Q: What does LDA on PBEsol geometries give for randomly placed interstitial O atoms in NbSi2 (P6222) (5.8 per 100 lattice sites)?
A: The Fermi-level DOS per atom is 0.32 states/(eV atom).

Q: What does r2SCAN on PBEsol geometries give for randomly placed P atoms on Si sites in NiSi2 (Fm-3m) (2.9 per 100 lattice sites, or 4% of the Si sites)?
A: The Fermi-level DOS per atom is 0.27 states/(eV atom).

Task: estimate the r2SCAN result for an isolated [111] wire in vacuum, 0.57 nm in diameter, of Nb (Im-3m) (4 atoms/cell) (remark: magnetic here, unlike the bulk, perhaps spuriously).
Answer: Fermi-level DOS per atom 0.917 states/(eV atom)

Task: estimate the r2SCAN on PBEsol geometries result for a random distribution of P on the Si sublattice of WSi2 (I4/mmm) (9% of Si sites, equivalent to 5.8 per 100 total lattice sites).
Answer: Fermi-level DOS per atom 0.17 states/(eV atom)